First-principles data

NiO8Cl2 (space group R-3), freestanding sheet, layer number N = 1
functional: rev-vdW-DF2
net moment: 0.18 μB per atom

TiCrS4 (space group P2/m), freestanding sheet, layer number N = 1
functional: rev-vdW-DF2
net moment: 0.35 μB per atom